Calculations on titanium-site platinum (PtTi) in tetragonal strontium titanate (charge +1, spin 1/2, about C1 symmetry, nucleus: Pt with 6 O at 1.93 to 1.99 Å, part of the defect and with the most spin) with r2SCAN on HSE06 geometries (remark: transition-metal guests' couplings missed their lab check; much of the isotropic part may be the PAW potential's error; some of the distortion may be the host's own; the orbital term is left out, and may be large; in a test radical the isotropic part was over 25% off the all-electron value) yield an isotropic ¹⁹⁵Pt hyperfine coupling a of -455 MHz.